First-principles data

crystal; system; functional; remark; electric quadrupole coupling constant C_Q of the O-17 nucleus [MHz]; quadrupole asymmetry parameter η
InGaZnO₄ quenched into the amorphous state at 270 K ps⁻¹; O atom (bonded to 2 Ga and 1 Zn at 1.81 to 1.97 Å), defect-free, melt-quenched sample 4; DFT (r2SCAN); "such values missed their lab check; a learned potential made the glass"; 5.61; 0.58